{"compound": "1T-titanium(IV) selenide", "system": "atomically thin sheet, 3 layers", "method": "optB88-vdW", "density of states within about 0.2 eV of the Fermi level [states/eV per atom]": 0.239}
{"compound": "Ni₃Sn₄", "space_group": "C2/m, no. 12", "system": "(001) surface plane, 5.0 Å film", "method": "PBEsol", "density of states within about 0.2 eV of the Fermi level [states/eV per atom]": 0.705}
{"compound": "NaTl-type CdLi", "system": "(111) surface plane, 7.6 Å film", "method": "rSCAN", "density of states within about 0.2 eV of the Fermi level [states/eV per atom]": 0.372}
{"compound": "Be₂BrN₂Y", "space_group": "P6̄m2, no. 187", "method": "PBE", "density of states within about 0.2 eV of the Fermi level [states/eV per atom]": 0.343}
{"compound": "O₄TaV", "space_group": "Cmmm, no. 65", "system": "(010) surface plane, 6.7 Å film", "method": "PBEsol", "density of states within about 0.2 eV of the Fermi level [states/eV per atom]": 0.469, "spin polarisation near the Fermi level [%]": 99.97, "largest spin moment on one atom [μB]": 1.353}
{"compound": "AlCu", "space_group": "R3̄m, no. 166", "method": "PBEsol", "density of states within about 0.2 eV of the Fermi level [states/eV per atom]": 0.312, "mean Fermi velocity [10⁵ m/s]": 9.845}
{"compound": "4H(b)-tantalum(IV) selenide", "system": "atomically thin sheet, 4 layers", "method": "optB86b-vdW", "density of states within about 0.2 eV of the Fermi level [states/eV per atom]": 0.629}
{"compound": "InLi₅Tl", "space_group": "R3m, no. 160", "method": "LDA", "density of states within about 0.2 eV of the Fermi level [states/eV per atom]": 0.328}
{"compound": "TiSi (titanium monosilicide)", "space_group": "Cmmm, no. 65", "system": "(100) surface plane, 7.3 Å film", "method": "PBEsol", "density of states within about 0.2 eV of the Fermi level [states/eV per atom]": 0.734}
{"compound": "InN₂P", "space_group": "P3m1, no. 156", "method": "PBE+D3(BJ)", "density of states within about 0.2 eV of the Fermi level [states/eV per atom]": 0.219}
{"compound": "AlB2-type molybdenum diboride", "method": "r2SCAN+rVV10", "density of states within about 0.2 eV of the Fermi level [states/eV per atom]": 0.478, "mean Fermi velocity [10⁵ m/s]": 6.694}
{"compound": "hcp cobalt metal", "system": "(0001) surface plane, 17.8 Å film", "method": "WC", "density of states within about 0.2 eV of the Fermi level [states/eV per atom]": 0.858, "spin polarisation near the Fermi level [%]": -62.58, "largest spin moment on one atom [μB]": 1.729}
{"compound": "Fe₂Ni₉Pt", "space_group": "P3̄m1, no. 164", "system": "(0001) surface plane, 12.4 Å film", "method": "r²SCAN", "density of states within about 0.2 eV of the Fermi level [states/eV per atom]": 0.696, "spin polarisation near the Fermi level [%]": -46.89, "largest spin moment on one atom [μB]": 3.338}
{"compound": "Co₃B (tricobalt boride)", "space_group": "Pnma, no. 62", "system": "(001) surface plane, 10.9 Å film", "method": "PBEsol", "density of states within about 0.2 eV of the Fermi level [states/eV per atom]": 1.052, "spin polarisation near the Fermi level [%]": -57.18, "largest spin moment on one atom [μB]": 1.552}
{"compound": "Cu₂Pd₅", "space_group": "C2/m, no. 12", "method": "WC", "density of states within about 0.2 eV of the Fermi level [states/eV per atom]": 1.275}
{"compound": "bcc indium metal", "method": "PBE", "density of states within about 0.2 eV of the Fermi level [states/eV per atom]": 0.470, "mean Fermi velocity [10⁵ m/s]": 14.53}